Calculated properties

SnGeSb2 (R3m), (11-20) surface plane, d_slab = 4.8 Å | LDA | work function Φ 4.29 eV
monoclinic ZrO2 (P21/c), (010) surface, 5.2 Å film | PBE | E_vac − E_CBM 1.74 eV [experimental value: ZrO2 (phase not stated): electron affinity = 2.07 eV]
Sn3Ge3Se3TeS2 (Amm2) | PBE (remark: doubtful: it includes the strain energy of another functional's geometry) | SnGeSeTe–SnGeSeS mixing energy (Amm2 endmembers as reference) 7.647 meV atom⁻¹
Hf2ZrS4Te2, neutral Hf vacancy (V_{Hf}) in a sheet, 36 atoms per supercell, pure elements as reference | PBE (remark: doubtful: it includes the strain energy of another functional's geometry) | defect formation enthalpy ΔH_f 5.83 eV
wurtzite indium phosphide, (10-10) surface plane, d_slab = 7.2 Å | PBE+D3 | E_vac − E_CBM 4.03 eV [experimental value: InP (zinc blende, F-43m): electron affinity = 4.38 eV (300 K)]
Na3Li3ZnGa2 intermetallic (Cm) | PBEsol | cell volume per atom 21.8 A^3/atom
CaZrSi2 (calcium zirconium silicide) (Amm2) | r2SCAN | DOS at the Fermi level 0.421 states/eV per atom | ⟨v_F⟩ 4.577 10⁵ m/s
w-aluminum nitride, (11-20) surface plane, d_slab = 9.3 Å | r2SCAN (remark: doubtful: it includes the strain energy of another functional's geometry) | γ_surf 2.53 J/m^2
face-centered cubic copper | r2SCAN (remark: doubtful) | electronic DOS in a window of about ±0.4 eV centered on the Fermi energy 0.282 states/eV per atom
Ga2CO (P3m1), neutral C vacancy (V_{C}), 36-site supercell | PBE | electronic DOS in a window of about ±0.4 eV centered on the Fermi energy 0.057 states/eV per atom
CdPb intermetallic (R-3m) | PBEsol | computed VBM–CBM gap 0.00 eV
MgCoO2 (magnesium cobalt oxide) (Pmn2_1), (100) surface plane, d_slab = 4.9 Å | PBE (remark: not the ground state) | magnetic moment per atom 0.75 μB per atom
SnGeO4 (P2_1/c) | SevenNet-0+D3(BJ) (machine-learned potential) | cell volume per atom 10.9 A^3/atom
Al2Si2O7, (001) thin film, slab thickness of about 9 Å, indexed in the ordered cell, Al atoms nearest the surface replaced with Ga | PW91 | E_vac − E_CBM 2.65 eV
NiAgCu2Al2 intermetallic (P4mm), Li substituting for Ni (Li_{Ni}), 1 in every 4 substituted | WC | electronic DOS in a window of about ±0.4 eV centered on the Fermi energy 0.287 states/eV per atom
In3Ga2P2As3 (R3m) | MACE-MPA-0+D3(BJ) (machine-learned potential) | elastic modulus C44 21.64 GPa